r²SCAN gives beta-platinic oxide an atomic volume of 10.8 A^3/atom.